Simulation summary

We ran HSE06 on r2SCAN geometries on an O atom (bonded to 1 Ga and 2 Zn; 2.82 Å from the defect) at interstitial H (charge -1; as a hydroxyl; nearest metals Zn at 2.4 Å, Zn at 2.5 Å, In at 2.7 Å, Zn at 2.8 Å and Zn at 3.3 Å) in amorphous multicomponent oxide with In, Ga and Zn cations in a mole ratio of 1:1:2 (remark: such values missed their lab check; a learned potential made the glass; metals trap two of the electrons, and in HSE06 such forms are almost never as stable as charge +1; includes a lasting rearrangement of the glass) and found that its oxygen-17 quadrupolar coupling C_Q is 4.11 MHz.
We ran r2SCAN meta-GGA on an O atom (bonded to 3 In and 1 Zn; to 2 In and 2 Zn without the defect; 3.39 Å from the defect) at an O vacancy (charge +2; the missing O was bonded to 1 In, 1 Ga and 2 Zn; nearest metals Zn at 1.8 Å, In at 2.1 Å, Zn at 2.5 Å, Ga at 2.7 Å and Zn at 3.1 Å) in amorphous In-Ga-Zn oxide (In:Ga:Zn = 2:1:3) (remark: such values missed their lab check; a learned potential made the glass; includes a lasting rearrangement of the glass) and found that its oxygen-17 quadrupolar coupling C_Q is -2.45 MHz and its electric field gradient asymmetry parameter is 0.41.
We ran HSE06 on r2SCAN geometries on an O atom (bonded to 3 Ga and 1 Zn; 3.27 Å from the defect) at interstitial H (charge -1; as a hydroxyl; nearest metals Zn at 2.3 Å, Ga at 2.4 Å, Ga at 2.4 Å, In at 2.8 Å and In at 3.2 Å) in amorphous In-Ga-Zn oxide (In:Ga:Zn = 1:3:2) (remark: such values missed their lab check; a learned potential made the glass; metals trap two of the electrons, and in HSE06 such forms are almost never as stable as charge +1; includes a lasting rearrangement of the glass) and found that its oxygen-17 quadrupolar coupling C_Q is -2.78 MHz.
We ran r2SCAN with semicore states on an O atom (bonded to 1 In, 1 Ga and 1 Zn at 1.88 to 2.11 Å) in amorphous multicomponent oxide with In, Ga and Zn cations in a mole ratio of 5:1:3 (defect-free, melt-quenched sample 3) (remark: such values missed their lab check; a learned potential made the glass) and found that its oxygen-17 quadrupolar coupling C_Q is 5.64 MHz.
When an O atom (bonded to 2 In and 1 Ga; 3.11 Å from the defect) at an O vacancy holding one H (charge -1; as H on metal; the missing O was bonded to 4 In; nearest metals Ga at 1.6 Å, In at 2.2 Å, In at 2.3 Å, In at 2.6 Å and In at 3.7 Å) in amorphous indium gallium oxide with an atomic In:Ga ratio of 3:1 is calculated with LAK on r2SCAN geometries (remark: such values missed their lab check; a learned potential made the glass; it may ionize in a larger cell; metals trap two of the electrons, and in HSE06 such forms are almost never as stable as charge +1), the oxygen-17 quadrupolar coupling C_Q is 4.82 MHz.
We ran r2SCAN with semicore states on an O atom (bonded to 3 In at 2.07 to 2.19 Å) in am-In2O3 (defect-free, melt-quenched sample 4) (remark: such values missed their lab check; a learned potential made the glass) and found that its oxygen-17 quadrupolar coupling C_Q is 6.00 MHz.
When an O atom (bonded to 1 In, 2 Ga and 1 Zn; 3.54 Å from the defect) at interstitial H (charge -1; as H on metal; nearest metals Ga at 1.6 Å, In at 2.7 Å, Ga at 2.7 Å, Ga at 2.9 Å and Zn at 2.9 Å) in a-InGaZnO4 (low density, 5.24 g/cc) is calculated with LAK on r2SCAN geometries (remark: such values missed their lab check; a learned potential made the glass; usually not the lowest form at this charge), the oxygen-17 quadrupolar coupling C_Q is -2.54 MHz.
We ran HSE06 on r2SCAN geometries on an O atom (bonded to 3 In and 1 Zn at 1.93 to 2.21 Å) in amorphous multicomponent oxide with In, Ga and Zn cations in a mole ratio of 3:1:2 (defect-free, melt-quenched sample 3) (remark: such values missed their lab check; a learned potential made the glass) and found that its oxygen-17 quadrupolar coupling C_Q is 2.73 MHz.